Compound & Symmetry & Case & Functional & Result & expt. \\
\hline
tetragonal germanium(IV) sulfide & I-42d, No. 122 & (110)-oriented surface, 5.9 Å film & HSE06 & calculated band-gap energy 3.1 eV & bulk GeS2 (amorphous): optical gap = 3.2 eV (298 K, approximate) \\
GdGaO3 & C2/m & - & PBEsol & Debye characteristic temperature from elastic data 395.5 K & - \\
Sc$_{4}$Se$_{3}$Te$_{3}$ & - & neutral antisite Te on the Se sublattice (6-fold site) in a sheet, 20-atom cell, from the pure elements & MACE-MPA-0 (machine-learned potential) & formation energy 0.8 eV & - \\
ScAlN2 & P4/mmm & (110) surface, 8.7 Å film & PBEsol & electron affinity 2.4 eV & - \\